Calculated properties

r2SCAN+D3(BJ) predicts that P₂S₆Ti [R3] has a formation energy of -0.76 eV/atom.
DFT (PBEsol) predicts that AlF₆LiRb₂ [P3̄m1] has a formation energy of -3.19 eV/atom.
r2SCAN+D3(BJ)-ATM gives Ba₂Br₅SbSr₂ [Immm] a formation energy of -2.35 eV/atom.
DFT (PBEsol) gives Fe₃Mn₂Pt [Cmmm] (remark: doubtful) a formation energy of -0.06 eV/atom.
DFT (PBEsol) gives MoRh₂Zr₃ [P4/mmm] a formation energy of -0.56 eV/atom.
DFT (PBEsol) gives Cu2Ni2AgAuIn4 [Cm] a formation energy of -0.11 eV/atom.
DFT (PBEsol) predicts that C₃V₄ [C2/m] (remark: doubtful: two programs disagree under PBEsol) has a formation energy of -0.55 eV/atom.
HSE06 hybrid DFT gives GeRh₂Zn [Fm3̄m] (remark: doubtful: it includes the strain energy of another functional's geometry) a formation energy of -0.71 eV/atom.
r2SCAN meta-GGA gives B3 beryllium telluride a formation energy of -0.47 eV/atom.
DFT (PBEsol) predicts that aluminum antimonate (AlSbO₄) [P2/c] has a formation energy of -2.15 eV/atom.
r2SCAN meta-GGA gives Ta2VCN2 [Pm] a formation energy of -0.90 eV/atom.
HSE06 hybrid DFT predicts that BaGa2Po4 [I422] has a formation energy of -0.74 eV/atom.
RPA@r2SCAN predicts that CdMgO₂ [R3m] has a formation energy of -2.01 eV/atom.
HSE06 hybrid DFT predicts that Cl₆InPbSc [P312] has a formation energy of -1.66 eV/atom.
HSE06 hybrid DFT predicts that HfZr2N3 [P-6m2] has a formation energy of -1.80 eV/atom.
MS2 gives gallium tantalate (GaTaO₄) [Cmmm] a formation energy of -2.53 eV/atom.
N12 predicts that GaAl4Sb5 [Imm2] has a formation energy of -0.04 eV/atom.
PET-MAD-S 1.6 (machine-learned potential) predicts that ZrTi3Ag4 [P4mm] has a formation energy of -0.05 eV/atom.
MS-PBEl gives Sc8Zr2LiZn [I4/mmm] (remark: doubtful: it includes the strain energy of another functional's geometry) a formation energy of -0.02 eV/atom.
mBEEF predicts that InLuOY₂ [P4/mmm] has a formation energy of -1.51 eV/atom.
PBEsol+D3(BJ) gives AgCsS [P6₃/mmc] a formation energy of -0.85 eV/atom.
rMS-RPBEl predicts that Hf2AgCu [P4/mmm] has a formation energy of -0.04 eV/atom.
DFT-LDA gives CaPdCuGe2 [I-4m2] a formation energy of -0.59 eV/atom.
HSE06 hybrid DFT predicts that NiAgIn [F-43m] has a formation energy of 0.11 eV/atom.